{"formula": "OSG (SiCOH) with one methyl group per Si atom (modeled as Si22C22O33H66)", "case": "reaction Si-O + HCl → Si-Cl + H-O of one molecule with one Si-O bond, at one 1.64 Å bond picked for a low transition state, with the attacked Si bonded to O at 1.62, O at 1.64, O at 1.65 and C at 1.84 Å, and the leaving O to 2 Si at an angle of 127° to the bond", "xc": "rev-vdW-DF2 on r2SCAN+rVV10 geometries", "remark": "barely checked against measurements; the glass is a bond-switching model; probably about 0.2 eV too low, to judge by coupled cluster on molecules", "transition-state energy (relative to the free gas and the empty glass) [eV]": 0.75, "activation barrier (from the molecule's lowest state beside the bond) [eV]": 1.24}